Simulation summary

Formula & Symmetry & System & Functional & Result & experiment \\
\hline
Ge4SeS3 & P-1 & - & r²SCAN+rVV10 & density 4.44 g/cm^3; energy relative to competing phases 27 meV atom⁻¹; crystal binding energy relative to isolated atoms 3.78 eV per atom & - \\
monoclinic Ag$_2$ZnSnTeSe$_3$ & Cm, No. 8 & - & r²SCAN+rVV10 & density 5.83 g/cm^3; energy relative to competing phases 62 meV atom⁻¹; crystal binding energy relative to isolated atoms 3.10 eV per atom & - \\
hexagonal UPt$_3$ & - & - & r²SCAN & density 19.17 g/cm^3; energy relative to competing phases -67 meV atom⁻¹; crystal binding energy relative to isolated atoms 6.51 eV per atom; density of states at the Fermi level 1.11 per eV per atom & density 19.4 g/cm³ (hexagonal, from lattice parameters) \\
L21 ScAu$_2$In & - & - & r²SCAN & density 12.02 g/cm^3; energy relative to competing phases 17 meV atom⁻¹; crystal binding energy relative to isolated atoms 4.00 eV per atom; density of states at the Fermi level 0.43 per eV per atom & - \\
KTaWO6 & Ima2 & - & r²SCAN+rVV10 & density 5.94 g/cm^3; energy relative to competing phases 8 meV atom⁻¹; crystal binding energy relative to isolated atoms 6.54 eV per atom & - \\
B2 RuGa & - & - & r²SCAN+rVV10 & density 10.61 g/cm^3; energy relative to competing phases 4 meV atom⁻¹; crystal binding energy relative to isolated atoms 5.20 eV per atom; density of states at the Fermi level 0.86 per eV per atom & - \\
black dioptase (copper metasilicate) & R$\bar{3}$, No. 148 & - & r²SCAN+U+rVV10 & density 2.99 g/cm^3; energy relative to competing phases 62 meV atom⁻¹ & - \\
hexagonal SrPd$_3$Ga$_2$ & P6/mmm, No. 191 & - & r²SCAN & density 8.20 g/cm^3; energy relative to competing phases -58 meV atom⁻¹; crystal binding energy relative to isolated atoms 4.11 eV per atom; density of states at the Fermi level 0.19 per eV per atom & - \\
tetragonal ThPd$_2$Si$_2$ & I4/mmm, No. 139 & - & r²SCAN & density 9.32 g/cm^3; energy relative to competing phases -78 meV atom⁻¹; crystal binding energy relative to isolated atoms 5.66 eV per atom; density of states at the Fermi level 0.42 per eV per atom & - \\
monoclinic K$_3$GeTe$_3$ & C2/m, No. 12 & - & r²SCAN & density 3.53 g/cm^3; energy relative to competing phases -45 meV atom⁻¹; crystal binding energy relative to isolated atoms 2.86 eV per atom & - \\
tetragonal MnFeAl$_2$ & P4/mmm, No. 123 & no spin & r²SCAN & density 5.81 g/cm^3; crystal binding energy relative to isolated atoms 3.72 eV per atom; density of states at the Fermi level 1.558 per eV per atom & - \\
monoclinic Tl$_3$BSe$_3$ & P2$_1$/m, No. 11 & - & r²SCAN & density 7.13 g/cm^3; energy relative to competing phases -9 meV atom⁻¹; crystal binding energy relative to isolated atoms 3.26 eV per atom & - \\
LaZrSbO6 & P312 & - & r²SCAN & density 5.69 g/cm^3; energy relative to competing phases 50 meV atom⁻¹; crystal binding energy relative to isolated atoms 6.16 eV per atom & - \\
hexagonal RbYTe$_2$ & P6$_3$/mmc, No. 194 & - & r²SCAN+rVV10 & density 4.85 g/cm^3; energy relative to competing phases -137 meV atom⁻¹; crystal binding energy relative to isolated atoms 4.20 eV per atom & - \\
orthorhombic Y$_2$ZnSi$_3$ & Imm2, No. 44 & - & r²SCAN & density 4.74 g/cm^3; energy relative to competing phases -9 meV atom⁻¹; crystal binding energy relative to isolated atoms 4.67 eV per atom; density of states at the Fermi level 0.18 per eV per atom & - \\
tetragonal Ag$_2$ZnSiTe$_4$ & I$\bar{4}$, No. 82 & - & r²SCAN & density 5.70 g/cm^3; energy relative to competing phases -7 meV atom⁻¹; crystal binding energy relative to isolated atoms 2.85 eV per atom & - \\